When RuTe2 (ruthenium ditelluride) (No. 205) (+3% equibiaxial strain in (001), other strain components zero) is calculated with DFT-r2SCAN, the E(ε) − E(0) is 35.39 meV/atom and the mean in-plane stress σ∥ (positive = tensile) is 7.834 GPa.
When CdB2HfO6 (No. 148) ((0001) in-plane biaxial strain of +2.4%) is calculated with MACE-MPA-0 (machine-learned potential), the E(ε) − E(0) is 10.93 meV/atom and the mean in-plane stress σ∥ (positive = tensile) is 6.445 GPa.
We ran vdW-DF-C09 on KLaSiS4 (No. 11) (+2.4% equibiaxial strain in (001), other strain components zero) and found that its E(ε) − E(0) is 7.350 meV/atom and its mean in-plane stress σ∥ (positive = tensile) is 1.881 GPa.
When SnSi6Ge7 (No. 5) (+1% equibiaxial strain in (100), other strain components zero) is calculated with GFN1-xTB (tight binding), the E(ε) − E(0) is 2.476 meV/atom and the mean in-plane stress σ∥ (positive = tensile) is 1.635 GPa.
We ran DFT-PBE on SnGe2Te3 (No. 8) (-3% equibiaxial strain in (100), other strain components zero) (remark: doubtful) and found that its E(ε) − E(0) is 18.64 meV/atom.
When Pt2PdNiSi4 (Pm) (-0.5% biaxial strain in the (010) plane) is calculated with PET-OMat-S (machine-learned potential), the E(ε) − E(0) is 0.384 meV/atom and the mean in-plane stress σ∥ (positive = tensile) is -0.838 GPa.
When KCu2TaSe4 (Ama2) (+2% biaxial strain in the (010) plane, other dimensions held) is calculated with PET-MAD-S 1.6 (machine-learned potential), the E(ε) − E(0) is 3.814 meV/atom and the mean in-plane stress σ∥ (positive = tensile) is 1.089 GPa.
When AlBN2 (P3m1) (-3.6% biaxial strain in the (0001) plane) is calculated with WC, the E(ε) − E(0) is 40.68 meV/atom and the mean in-plane stress σ∥ (positive = tensile) is -23.42 GPa.